crystal  system  functional  remark  Si 2p3/2 XPS peak position on a binding-energy scale zeroed at the adsorbate-free surface's vacuum level and calibrated with one measured line [eV]  ΔBE(Si 2p3/2) vs. the substrate peak [eV]  Si 2p3/2 initial-state shift vs. the substrate line [eV]  relaxation contribution to the Si 2p3/2 chemical shift with respect to the substrate peak [eV]
bare Si(100), with buckled dimers (p(2×2))  surface Si atom (bonded to 3 Si, and to Al of the adsorbate; 0.2 Å below the adsorbate-free surface's top heavy atom) beside intact adsorbed AlEt3, coverage 0.85 per nm²  r2SCAN ΔSCF on r2SCAN+rVV10 geometries  its lab check passed, but had no case like this; at best metastable, as a reacted form is lower  103.85  -0.40  -0.46  0.06